DFT results

With r²SCAN+rVV10, we obtain for Si(110) with top-site H termination (one H per top Si atom) and 4.8 F per nm² substituted for H (1.25 nm² cell) (remark: this method missed its lab check on level shifts) a vacuum level offset between the modified and unmodified surfaces (modified minus unmodified), referenced to the bulk-like region of the slab of 0.84 eV.